At the PBEsol level, zinc blende indium phosphide (-2% biaxial strain parallel to (001)) shows a frequency of the lowest Γ-point optical mode (negative values denote imaginary frequencies) of 303.3 cm^-1.

At the r²SCAN level, hcp rhenium (pressurized to 15 GPa) shows a frequency of the lowest Γ-point optical mode (negative values denote imaginary frequencies) of 81.88 cm^-1.

According to PBE, zirconium silicon sulfide (space group P4/nmm) (-2.4% biaxial strain parallel to (001)) has a frequency of the lowest Γ-point optical mode (negative values denote imaginary frequencies) of 130.5 cm^-1.

According to PET-OMat-S (machine-learned potential), Ir3CuAl12 intermetallic (space group Pmm2) has a frequency of the lowest Γ-point optical mode (negative values denote imaginary frequencies) of -56.61 cm^-1.